Simulation summary

According to r2SCAN meta-GGA, Mn6S4SeTe in Cm (on the lattice of Cd6S4SeTe) has an average nearest-neighbour interatomic distance of 2.563 Å and an avg. NN distance at the Mn site (4 neighbors) of 2.616 Å.
According to GAM, ScAl3S4F4 in P3m1 has a calculated minimum direct band gap of 3.515 eV.
At the r2SCAN meta-GGA level, orthorhombic Mg4SeSTe2 in Ama2, orthorhombic shows an effective mass of electrons of 0.25 m_0.
At the PET-OMat-S (machine-learned potential) level, orthorhombic BiScLa3Sb3 in Amm2, orthorhombic shows a V/N of 33.2 A^3/atom.
According to HSE06 hybrid DFT, monoclinic C4H14Cl2CoN2O6 in P2_1/c, monoclinic has a formation enthalpy of -0.80 eV per atom.
According to DFT (PBEsol), tetragonal ZnPd4Sr2Ge3 in P-4m2, tetragonal has a K0 of 95 GPa.
According to PET-OMat-S (machine-learned potential), trigonal Ni2YO6 in P-31m, trigonal (remark: without LO-TO splitting) has an ω_max(Γ) of 665 cm^-1.
According to PET-OMat-S (machine-learned potential), tetragonal NiCoTi2 in I4/mmm, tetragonal has a formation enthalpy of -0.22 eV per atom.